Simulation summary

rev-vdW-DF2 predicts that SH_Se defect in free-standing single-layer 2H-WSe2 (remark: a lower bound, as the guest's own compounds aren't counted; not checked against measurements) has a formation energy when neutral (W-rich, with S from α-S and H from H2 gas) of 0.17 eV and a formation energy when neutral (Se-rich, with S from α-S and H from H2 gas) of 0.91 eV.
rev-vdW-DF2 gives acetic acid adsorbed on bare cubic TaN(100), distorted (molecular adsorption, coverage 0.65 nm⁻²) (remark: the same calculation in r2SCAN+rVV10 missed its lab check; the thin slab distorts; the surface is metastable, as it has a lower form; at best metastable, as a reacted form is lower in r2SCAN+rVV10) an E_slab+ads − E_slab − E_ads,free of -1.68 eV.
harmonic transition-state theory on r2SCAN+rVV10//rev-vdW-DF2 gives *CH3CHCH → *CH2CHCH + *H on the Al/Co-terminated CoAl(110) facet (remark: the same calculation in rev-vdW-DF2 missed its lab check on barriers; the energy of spin polarization is rev-vdW-DF2's; the slab's lower magnetic state isn't used) a log10 kf(200 °C) in s⁻¹ of 3.8, a log10 kf(300 °C) in s⁻¹ of 5.3, a log10 kf(400 °C) in s⁻¹ of 6.4 and a base-10 logarithm of the per-site reverse rate constant in s⁻¹ at 300 °C and unit coverages of 3.0.
PBEsol predicts that polar orthorhombic (Pca21) HfO2 with Sr on 3.12% of the cation sites and compensating vacancies on 1.56% of the O sites ((001)-oriented film at -2% biaxial strain, single Hf31SrO63 special quasirandom structure) (remark: not checked against measurements) has a mean static k value at fixed strain of 20.8, an ε⊥ (static, normal to the film plane, fixed strain) of 22.1, an average high-frequency dielectric constant ε∞ of 5.10, a static relative permittivity εr along the long axis a at constant strain of 18.7, an ε22^S (static) of 21.8 and a static dielectric constant along the polar c axis at fixed strain of 22.1.
PBEsol gives N interstitial at the 1/2⟨110⟩ edge dislocation in copper (Cu) (space group Fm-3m, #225) (b = 1/2⟨110⟩, line direction ⟨112⟩, slip plane (111), defect spacing of 8.7 Å along the line) a nearest-neighbor distance of N in the bulk of 1.9 Å and a Lowdin charge of N, bulk of -1.28 e.
HSE06 on r2SCAN geometries gives an O atom (bonded to 1 In and 2 Ga; 3.94 Å from the defect) at interstitial H (charge -1; as H on metal; nearest metals Ga at 1.5 Å, Ga at 2.5 Å, In at 2.6 Å, In at 3.0 Å and In at 3.1 Å) in amorphous In-Ga-Zn-O (In:Ga:Zn = 2:2:1) (remark: such values missed their lab check; a learned potential made the glass; usually not the lowest form at this charge; includes a lasting rearrangement of the glass) a ¹⁷O quadrupole coupling C_Q (eQV_zz/h) of 3.27 MHz.
PBEsol predicts that wurtzite AlN with Sc on 16.7% of the cation sites, with the dopants filling whole columns along c (stress-free, Al40Sc8N48 cell) (remark: the same calculation in r2SCAN+rVV10 missed its lab check) has a kt2 (electromechanical coupling) of 13.4 %.
RPBE//r2SCAN+rVV10 gives the reaction SiH3CH3(g) → SiH2CH3* + H* (dissociative adsorption) at the two atoms of one dimer (bare Si and bare Si) on otherwise Br-saturated Si(001)(2×1) (surface cell area 2.36 nm²) (remark: r2SCAN+rVV10 missed its lab check on barriers) a transition-state energy relative to the adsorbed state of 0.30 eV, an ETS relative to separated reactants of 0.29 eV and a reverse reaction barrier of 1.80 eV.
r²SCAN predicts that the CsCl-type RuAl(110) / 4 atomic planes of bcc W(110) / CsCl-type RuAl(110) junction (stack given from the bottom up, 2/4/2 in-plane cell matching, maximum strain 3.9%, parallel close-packed rows) (remark: this method missed its lab check; an idealized interface; it has moments that may be an artifact) has a Wa(W/top RuAl) of 5.80 J m-2.
rev-vdW-DF2 predicts that breakdown of BH2N(CH3)2 already adsorbed on molybdenum (110) into N(CH3)2* and BH2* (remark: not checked against measurements) has a reaction energy with each species adsorbed separately of 0.37 eV.
RPBE//r2SCAN+rVV10 gives the etch step (*O)2(*S)SiF + CH3F(g) → (*O)2SiF2 + *S(CH3) (CH3F breaking the Si-S back bond; S in place of one of the site's O neighbours) on α-cristobalite SiO2(101) with 4.9 single silanols per nm² (1.63 nm² cell) (remark: not checked against measurements) a reactant adsorption energy (negative if bound) of -0.03 eV and a reaction energy at the most favourable site found (product relative to separated reactants) of 0.35 eV.
ωB97M-V//ωB97X-D3(BJ) gives the SH⁻ + Mg(SH) fragmentation channel in DEA to gaseous Mg(SH)2 (remark: not checked against measurements) a 0 K thermochemical threshold energy of 1.35 eV.
TASK predicts that a •Si≡Si_2O centre near the interface of Si(001)/SiO2/La:HfO2 (0.5 Å below the upper SiO2/Si(001) interface (interface 1), in the Si) (remark: one site in one model; the same calculation in HSE06 failed its lab check) has a spacing of the (q/q−1) and (q+1/q) charge transition levels, U_eff = ε(q/q−1) − ε(q+1/q), at q = 0 of 1.11 eV.
unimolecular rate theory on CCSD(T)//PBE0-D3(BJ) gives gaseous SiCl2I2 (N2 bath gas at 100 Pa, reactant at 10 Pa) (remark: the same calculation in ωB97M-V missed its lab check on main-group rates) a log10(k_max / s⁻¹) for total one-step unimolecular decomposition at 100 °C, with k_max an upper bound of -24.0, a log10(k_max / s⁻¹) for total one-step unimolecular decomposition at 200 °C, with k_max an upper bound of -15.9, a log10(k_max / s⁻¹) for total one-step unimolecular decomposition at 300 °C, with k_max an upper bound of -10.8, a log10(k_max / s⁻¹) for total one-step unimolecular decomposition at 400 °C, with k_max an upper bound of -7.3 and a temperature for an upper-limit total one-step unimolecular decomposition rate of 0.01 s⁻¹ of 660 °C.
a collision-limit estimate on r2SCAN-D4//PBE0-D3(BJ) gives the gas-phase reaction LaCl2(NHtBu) → LaCl2 + NHtBu (remark: not checked against measurements) a log10(k∞,max/s⁻¹) at 200 °C of -22.4, a log10(k∞,max/s⁻¹) at 300 °C of -15.1 and a log10(k∞,max/s⁻¹) at 400 °C of -10.0.
B2GP-PLYP-D3(BJ)//ωB97X-D3(BJ) gives the gas-phase dissociative ionization e⁻ + CoCp(CO)(PH3) → CoCp(CO)⁺ + PH3 + 2 e⁻ (remark: not checked against measurements; the double hybrid and the other functionals disagree; a ground state's spin is unsure) a 0 K thermochemical threshold energy of 9.82 eV.